Computed values

## trigonal B1 O5 Pb1 V1 (space group P3_1, no. 144)
PBE+U results
lattice parameter along the a axis: 7.364 angstrom
cell length c: 7.016 angstrom

## Zr2Mo5CrN8 (space group P2/m), at 3 GPa
r2SCAN meta-GGA results
lattice parameter along the a axis: 4.970 angstrom
unit cell dimension b: 2.905 angstrom
cell length c: 11.33 angstrom
mass density: 8.392 g/cm³
mean NN distance: 2.143 angstrom
minimum first-shell coordination distance d_min of N: 2.064 angstrom

## trigonal Al2 Ge2 K1 O8 Rb1 (space group P3, no. 143), under biaxial strain of +1% in the (0001) plane
DFT (PBE) results
lattice parameter along the a axis: 5.428 angstrom
cell length c: 9.173 angstrom
mass density: 3.205 g/cm³
mean NN distance: 1.956 angstrom
minimum first-shell coordination distance d_min of Al: 1.755 angstrom
distance from Al to its farthest first-shell neighbor: 1.781 angstrom

## monoclinic Pb1 Sn2 (space group P2, no. 3)
DFT (PBEsol) results
lattice parameter along the a axis: 3.194 angstrom
unit cell dimension b: 25.37 angstrom
cell length c: 4.491 angstrom
mass density: 8.678 g/cm³
mean NN distance: 3.063 angstrom
angle β between the conventional lattice vectors a and c: 110.8 °

## Mn (space group Fmmm), at 10 GPa
DFT (PBE) results
lattice parameter along the a axis: 2.731 angstrom
unit cell dimension b: 3.922 angstrom
cell length c: 4.000 angstrom
mass density: 8.519 g/cm³
mean NN distance: 2.389 angstrom
minimum first-shell coordination distance d_min of Mn: 2.389 angstrom
measured: Mn (bcc) at ambient pressure: density 7473 kg/m³

## tetragonal Ga1 In3 Pt2 (space group P-4m2, no. 115), at 4.5 GPa
DFT (PBE) results
lattice parameter along the a axis: 4.427 angstrom
cell length c: 6.299 angstrom
mass density: 10.82 g/cm³
mean NN distance: 2.702 angstrom
minimum first-shell coordination distance d_min of Pt: 2.672 angstrom
distance from Pt to its farthest first-shell neighbor: 2.763 angstrom

## tetragonal Ag1 La1 O6 Ti2 (space group P4/mmm, no. 123)
DFT (PBE) results
lattice parameter along the a axis: 3.893 angstrom
cell length c: 7.908 angstrom
mass density: 6.074 g/cm³
mean NN distance: 2.103 angstrom

## orthorhombic Mo1 Ti1 (space group Cmmm, no. 65), under uniaxial strain of +1% in the [010] direction
DFT (PBE) results
lattice parameter along the a axis: 3.164 angstrom
unit cell dimension b: 4.713 angstrom
cell length c: 4.288 angstrom
mass density: 7.468 g/cm³
mean NN distance: 2.664 angstrom
minimum first-shell coordination distance d_min of Ti: 2.664 angstrom

## Ta2WC3 (space group Cmcm)
DFT (PBEsol) results
lattice parameter along the a axis: 4.401 angstrom
unit cell dimension b: 13.25 angstrom
cell length c: 4.401 angstrom
mass density: 15.05 g/cm³
mean NN distance: 2.196 angstrom

## trigonal Hf1 Pt1 Se2 Te2 (space group P3m1, no. 156)
r2SCAN+rVV10 results
lattice parameter along the a axis: 3.860 angstrom
cell length c: 12.19 angstrom
mass density: 8.309 g/cm³
mean NN distance: 2.666 angstrom

## orthorhombic As2 Gd2 Ge1 (space group Ibam, no. 72)
PBE+U results
lattice parameter along the a axis: 5.905 angstrom
unit cell dimension b: 15.66 angstrom
cell length c: 5.747 angstrom

## beta-Sn
DFT (PBE) results
lattice parameter along the a axis: 5.932 angstrom
cell length c: 3.227 angstrom
mass density: 6.944 g/cm³
mean NN distance: 3.074 angstrom
minimum first-shell coordination distance d_min of Sn: 3.074 angstrom
distance from Sn to its farthest first-shell neighbor: 3.227 angstrom
measured: a = 5.832, c = 3.182 Å (tetragonal, powder, 298 K, X-ray diffraction), density 7.29 g/cm³ (β (white, body-centred tetragonal))